Simulation summary

## Te6O11Cl2 (Cmcm)
r²SCAN+rVV10 results
calculated smallest same-k valence-to-conduction gap with SOC: 3.44 eV

## Cs₂Ti(IO₃)₆ (R-3)
r²SCAN results
calculated smallest same-k valence-to-conduction gap with SOC: 3.14 eV

## K₇O₂IBr₂ (I4/mmm)
r²SCAN+rVV10 results
calculated smallest same-k valence-to-conduction gap with SOC: 1.30 eV

## ZnBeI4 (I222)
r²SCAN+rVV10 results
calculated smallest same-k valence-to-conduction gap with SOC: 3.51 eV

## ordered W₀.₅Mo₀.₅Te₀.₅Se₁.₅ (P-6m2)
r²SCAN+rVV10 results
calculated smallest same-k valence-to-conduction gap with SOC: 0.63 eV

## C₈H₁₂I₂N₄Se₂ (P-1)
r²SCAN+rVV10 results
calculated smallest same-k valence-to-conduction gap with SOC: 2.30 eV

## AgPbBiBr6 (P-31c)
r²SCAN+rVV10 results
calculated smallest same-k valence-to-conduction gap with SOC: 1.56 eV

## SrCa₂SnS₄ (P2/m)
r²SCAN+rVV10 results
calculated smallest same-k valence-to-conduction gap with SOC: 2.27 eV

## Tl2Ca3Cl8 (C2/m)
r²SCAN+rVV10 results
calculated smallest same-k valence-to-conduction gap with SOC: 4.65 eV

## SrLa₂TeO₇ (P2₁/c)
r²SCAN results
calculated smallest same-k valence-to-conduction gap with SOC: 3.85 eV

## Cs₃Bi₂ScS₆ (C2/m)
r²SCAN+rVV10 results
calculated smallest same-k valence-to-conduction gap with SOC: 1.64 eV

## Cs₂Rb₃CuSb₂ (R-3m)
r²SCAN+rVV10 results
calculated smallest same-k valence-to-conduction gap with SOC: 1.44 eV

## full-Heusler Na₂TlSb
r²SCAN+rVV10 results
calculated smallest same-k valence-to-conduction gap with SOC: 0.30 eV

## TiCoOsAl (F-43m)
r²SCAN results
calculated smallest same-k valence-to-conduction gap with SOC: 0.23 eV

## NaGaHfCl6 (P-31c)
r²SCAN+rVV10 results
calculated smallest same-k valence-to-conduction gap with SOC: 3.13 eV

## HgI₂ (I4₁/amd)
r²SCAN+rVV10 results
calculated smallest same-k valence-to-conduction gap with SOC: 1.27 eV
lab value: HgI2 (red tetragonal, P42/nmc): band gap = 2.1 eV (300 K)

## Ca6N3H2I (P-3m1)
r²SCAN results
calculated smallest same-k valence-to-conduction gap with SOC: 2.51 eV

## CeSn2I8 (C2/m)
r²SCAN+rVV10 results
calculated smallest same-k valence-to-conduction gap with SOC: 0.57 eV

## LiCaNpO₅ (C2/c)
r²SCAN results
calculated smallest same-k valence-to-conduction gap with SOC: 0.93 eV

## CsZn₂TlSb₂ (P-3m1)
r²SCAN+rVV10 results
calculated smallest same-k valence-to-conduction gap with SOC: 0.69 eV

## TlAg₃HfTe₄ (P-43m)
r²SCAN+rVV10 results
calculated smallest same-k valence-to-conduction gap with SOC: 2.12 eV

## Pb(IO3)2 (Pbcn)
r²SCAN+rVV10 results
calculated smallest same-k valence-to-conduction gap with SOC: 3.04 eV

## RbLaTeCl2 (Cmcm)
r²SCAN+rVV10 results
calculated smallest same-k valence-to-conduction gap with SOC: 1.34 eV

## Na₂TlLaCl₆ (R3)
r²SCAN+rVV10 results
calculated smallest same-k valence-to-conduction gap with SOC: 4.17 eV